Simulation summary

When cubic CeCu6O8I (No. 225) is calculated with DFT-r2SCAN, the d_NN(Cu–O) is 1.94 Å, the d_NN(Ce–O) is 2.33 Å and the d_NN(Cu–I) is 3.30 Å.
We ran DFT-r2SCAN on TlMnSe2 (R-3m) and found that its d_NN(Mn–Se) is 2.63 Å and its d_NN(Tl–Se) is 3.22 Å.
When rhombohedral Ba8AsP3I4 (No. 166) is calculated with r2SCAN+rVV10, the d_NN(Ba–P) is 3.20 Å, the d_NN(Ba–As) is 3.23 Å and the d_NN(Ba–I) is 3.66 Å.
We ran DFT-r2SCAN on AgAsS2 (C2/c) and found that its d_NN(As–S) is 2.26 Å and its d_NN(Ag–S) is 2.67 Å.
We ran DFT-r2SCAN on orthorhombic KY(TeO3)2 (No. 62) and found that its d_NN(Te–O) is 1.86 Å, its d_NN(Y–O) is 2.25 Å and its d_NN(K–O) is 2.81 Å.
We ran DFT-r2SCAN on orthorhombic silicon (No. 63) and found that its NN Si–Si separation is 2.32 Å.
When orthorhombic Y5Ir2In4 (No. 55) is calculated with DFT-r2SCAN, the d_NN(Y–Ir) is 2.79 Å, the d_NN(Ir–In) is 2.89 Å and the d_NN(Y–In) is 3.19 Å.
We ran DFT-r2SCAN on tetragonal Sr2ZnGa4Ge3 (No. 115) and found that its d_NN(Ga–Ge) is 2.54 Å, its d_NN(Zn–Ga) is 2.62 Å and its d_NN(Sr–Zn) is 3.36 Å.
When rhombohedral Sc2Rh3In2 (No. 166) is calculated with DFT-r2SCAN, the d_NN(Sc–Rh) is 2.69 Å and the d_NN(Rh–In) is 2.75 Å.
We ran DFT-r2SCAN on trigonal Rh3Sn2 (No. 164) and found that its d_NN(Rh–Sn) is 2.60 Å.
When monoclinic Li6NIBr2 (No. 12) is calculated with DFT-r2SCAN, the d_NN(Li–N) is 1.92 Å, the d_NN(Li–Br) is 2.59 Å and the d_NN(Li–I) is 2.77 Å.
We ran DFT-r2SCAN on orthorhombic TiTa3W4 (No. 71) and found that its NN W–W separation is 2.74 Å, its d_NN(Ta–W) is 2.76 Å, its NN Ta–Ta separation is 2.80 Å and its d_NN(Ti–Ta) is 2.81 Å.
We ran r2SCAN+U on monoclinic Sc4Np4O11 (No. 6) and found that its d_NN(Sc–O) is 2.08 Å and its d_NN(Np–O) is 2.32 Å.
We ran DFT-r2SCAN on hexagonal Fe3Ir (No. 194) and found that its NN Fe–Fe separation is 2.58 Å and its d_NN(Fe–Ir) is 2.59 Å.
When rhombohedral Sc6PuO12 (No. 148) is calculated with r2SCAN+U, the d_NN(Pu–O) is 2.05 Å and the d_NN(Sc–O) is 2.06 Å.
When LaPdAl4 (Pmma) is calculated with DFT-r2SCAN, the d_NN(Pd–Al) is 2.40 Å and the d_NN(La–Al) is 3.10 Å.